Compound	Space group	Functional	Lattice constant a [Å]	Lattice constant c [Å]	Density [g/cm³]	Mean distance to the nearest neighbour [Å]	Shortest distance from Sn to its first shell of neighbours [Å]	Longest distance from Sn to its first shell of neighbours [Å]
SnGe7	R3m	DFT (PBEsol)	4.091	40.17	5.367	2.476	2.570	2.641